| Compound | System | Method | Remark | Energy relative to N on the surface [eV] |
|---|---|---|---|---|
| interstitial N atom just below the stepped (211) surface of rhodium | the most weakly bound atom of an adsorbed layer of 9.9 N atoms/nm² (7 per cell), with the others left on the surface, most stable site up to 2.15 Å deep | RPBE on rescaled rev-vdW-DF2 geometries | the same calculation in rev-vdW-DF2 missed its lab check on pure metals; a whole plane shifted sideways, so it may depend on the slab's size; reference state: metastable, as a structure with two adatoms bonded lies lower | 0.14 |